DFT results

When ordered Mg0.5Cd0.5Se0.25Te0.75 [Amm2] is calculated with DFT (LDA), the formation energy is -0.62 eV atom⁻¹.

Measurements on SiSSe (phase not stated) find a density of 2.63 g/cm³ (orthorhombic, shock-synthesised). We ran HSE06+D3 on SiSSe [Ima2] and found that its lattice parameter a is 5.681 Å, its lattice parameter b is 10.47 Å, its c is 5.716 Å, its crystal density is 2.718 g/cm³, its average nearest-neighbour interatomic distance is 2.177 Å and its min. Se–1NN distance is 2.268 Å.

We ran DFT-PBEsol on Cs3KLi2P2 [Pm] and found that its electron effective mass is 0.23 m_0.

When Ca2MgTe3 [Cc] is calculated with DFT (r2SCAN), the avg. NN distance at the Te site (4 neighbors) is 2.980 Å.

When LaYLuF3Br6 [Cm] is calculated with rVV10, the volume per atom is 29.0 Å3/atom.

When ordered TiSn0.5Ge0.5O4 [Cmmm] is calculated with DSH, the calculated band-gap energy is 4.03 eV.

When Na2CdZrO4 [I-4] is calculated with AK13, the electron effective mass is 0.88 m_0.

We ran DFT (LDA) on HgMg5S3Se3 [P3m1] and found that its calculated band-gap energy is 1.28 eV.

We ran DFT-PBEsol on ordered Sr2OI1.5Br0.5 [Cm] and found that its volume per atom is 29.7 Å3/atom.

We ran hybrid DFT (HSE06) on ZrSn3S7Se [P3m1] and found that its calculated E_g^dir is 1.982 eV and its direction-averaged hole mass m_h (harmonic mean) is 0.529 m_0.

When Ca2MgPAs [Cmc21] is calculated with PET-OMat-S (machine-learned potential), the bulk modulus B_0 is 46 GPa.

When SnB2O3F2 [P31m] is calculated with r2SCAN+rVV10, the volume per atom is 10.2 Å3/atom.

We ran GW (G0W0 from PBE) on ScZnRhO4 [Imma] (biaxial ε_∥ = +0.75%, (100) plane) and found that its calculated band-gap energy is 1.79 eV.

We ran rSCAN on LiAgTe [F-43m] and found that its calculated E_g^dir is 1.168 eV.

We ran r2SCAN+D3(BJ)-ATM on FrScSe2 [R-3m] (remark: without LO-TO splitting) and found that its maximum zone-center phonon frequency (no LO-TO splitting) is 269 cm^-1.

When ordered TiRhAs0.5P0.5 [P-4m2] is calculated with RPA@r2SCAN, the formation energy is -0.93 eV atom⁻¹.

When wolframite-type gallium orthotantalate [P2/c] (uniaxial ε_[100] = +1%, ε_⊥ = 0) is calculated with DFT (r2SCAN), the static dielectric constant is 21.9.

We ran r2SCAN+SOC on Ta2V3 [Fmmm] (under 12 GPa) and found that its volume per atom is 14.4 Å3/atom.

We ran DFT-PBEsol on ordered In0.4Ga0.6Sb [I-4m2] (remark: without LO-TO splitting) and found that its maximum zone-center phonon frequency (no LO-TO splitting) is 212 cm^-1.

When ordered Hf0.5Ti0.5Se2 [Pmn21] is calculated with DFT (r2SCAN), the formation energy is -1.24 eV atom⁻¹.

When KLiMgTe2 [P3m1] is calculated with hybrid DFT (HSE06) (remark: without LO-TO splitting), the maximum zone-center phonon frequency (no LO-TO splitting) is 305 cm^-1.

We ran PET-MAD-S 1.6 (machine-learned potential) on Ta3Al2Si4 [C2] and found that its lowest zone-center optical phonon frequency (negative if imaginary) is 89.67 cm^-1.

We ran hybrid DFT (HSE06) on KNaS [Pnma] (fixed KCuS cell) and found that its calculated band-gap energy is 2.74 eV.

We ran hybrid DFT (HSE06) on BaSrSi4 [F-43m] and found that its electron effective mass is 0.18 m_0.